Calculated properties

Mg<sub>2</sub>ZnN<sub>2</sub> (I4/mmm); DFT (r2SCAN); shear modulus: 63 GPa; Young's modulus: 162 GPa
K<sub>4</sub>SnO<sub>4</sub>(1 0 1) slab (P-1); DFT (r2SCAN); ionization potential: 3.54 eV
NaSr3SbO6 (R-3c); r²SCAN+rVV10; density: 5.29 g/cm³; energy above competing phases: -77 meV/atom; cohesive energy: 5.07 eV/atom
ε-Au<sub>3</sub>In; DFT (r2SCAN); root-mean-square Fermi velocity: 12.75 10⁵ m/s; plasma frequency along a: 8.86 eV; plasma frequency along b: 7.77 eV; plasma frequency along c: 7.68 eV
Ti4V3Mn5 (Amm2); DFT (r2SCAN); density: 6.04 g/cm³; energy above competing phases: 24 meV/atom; cohesive energy: 4.21 eV/atom; states at Fermi level: 0.48 per eV per atom
tetragonal BaTiO<sub>3</sub> (P4mm); G0W0 from r²SCAN, with spin-orbit coupling where it matters, averaged at 300 K, over all directions; mean electron mass by G0W0: 0.72 mₑ
chalcopyrite BeSiAs<sub>2</sub> (I-42d), temperature: 300, mass of: As, mass: 121.8; Boltzmann equation in r²SCAN+rVV10, with As's mass set to 121.8; mean lattice thermal conductivity at 300 K by the Boltzmann equation in r2SCAN, with one element's mass changed: 117.50 W/(m K); lattice thermal conductivity in its best direction at 300 K by the Boltzmann equation in r2SCAN, with one element's mass changed: 118.01 W/(m K); lattice thermal conductivity in its worst direction at 300 K by the Boltzmann equation in r2SCAN, with one element's mass changed: 117.24 W/(m K); ratio of the best direction's lattice thermal conductivity to the worst's at 300 K by the Boltzmann equation in r2SCAN, with one element's mass changed: 1.01; mean lattice thermal conductivity with one isotope of each element at 300 K by the Boltzmann equation in r2SCAN, with one element's mass changed: 118.21 W/(m K); mean width of the phonons, as a share of their frequency, at 300 K by the Boltzmann equation in r2SCAN, with one element's mass changed: 0.14 %
NiVTe2 (P-3m1), wavelength: 1550, thickness: 10; r²SCAN+rVV10, for the best-conducting or the mean polarisation (remark: above a zero of ε1 at 0.21 eV that is too damped to count); energy of the lowest plasmon for the best-conducting or the mean polarisation: 18.07 eV
NbW<sub>2</sub>Mo<sub>8</sub>(1 0 -1) slab (C2/m); DFT (r2SCAN); surface energy: 3.24 J/m²
Ti<sub>4</sub>GaAlN<sub>2</sub> (P-6m2); DFT (r2SCAN); density: 5.05 g/cm³; energy above competing phases: 0 meV/atom; cohesive energy: 5.65 eV/atom; states at Fermi level: 0.44 per eV per atom
RbGaI<sub>3</sub>(1 0 0) slab (P2<sub>1</sub>/c); DFT (r2SCAN); surface energy: 0.07 J/m²
Gd<sub>2</sub>ZrO<sub>5</sub> (Cmcm); DFT (r2SCAN) (remark: without LO-TO splitting); highest zone-center phonon frequency: 689 cm⁻¹
NaGd<sub>4</sub>S<sub>5</sub> (Immm); DFT (r2SCAN); bulk modulus: 79 GPa
Nb<sub>2</sub>AsS<sub>10</sub> (P2<sub>1</sub>2<sub>1</sub>2), orbitals: As Nb S; r²SCAN+D4; exfoliation energy: 11.6 meV/Å²; share of As s at the top of a free layer's filled states: 0.00 %; share of As p at the top of a free layer's filled states: 0.00 %; share of Nb s at the top of a free layer's filled states: 1 %; share of Nb d at the top of a free layer's filled states: 69 %; share of S s at the top of a free layer's filled states: 0.00 %
Ag2Ga2SeS3 (C2); hybrid DFT (HSE06); calculated least direct gap: 2.01 eV; density: 4.88 g/cm³; energy above competing phases: 4 meV/atom
AgZn<sub>3</sub>InS<sub>5</sub> (P1); DFT (r2SCAN); density: 4.48 g/cm³; energy above competing phases: 15 meV/atom; cohesive energy: 3.24 eV/atom
Ru<sub>3</sub>Al<sub>2</sub>Si (Immm); DFT (r2SCAN); shear modulus: 130 GPa; Young's modulus: 332 GPa
defect chalcopyrite ZnGa<sub>2</sub>S<sub>4</sub> (I-4); an optimally tuned hybrid (PBE-based); tuned share of exact exchange at short range: 29.2 %; spread of the Wannier function that it's tuned on: 2.03 Å²
Y<sub>5</sub>AlTe<sub>4</sub> (I4/m); DFT (r2SCAN); bulk modulus: 60 GPa
AlSiCN(01-13) slab (P3m1); DFT (r2SCAN) (remark: may be polar); surface energy: 3.05 J/m²
CsCl-type ScPd(2 1 1) slab; DFT (r2SCAN); surface energy: 1.45 J/m²
YIrGe (Pnma); Meep, on r²SCAN; contrast of the mask's dense lines: 96.7 %; mask's difference in best focus between two pitches: 5.9 nm
TmCoGe<sub>2</sub>(0 0 1) slab (Cmcm), spin polarisation off; DFT (r2SCAN); work function: 4.27 eV
MnInBr<sub>3</sub> (Pnma); r²SCAN+U+rVV10; bulk modulus: 22 GPa